B2GP-PLYP-D3(BJ)//ωB97X-D3(BJ) gives gaseous CuCl(OH2) (name: aquachlorocopper) (remark: not checked against measurements; the double hybrid and the other functionals disagree; an electronic state is unsure) an IP_vert of 9.99 eV.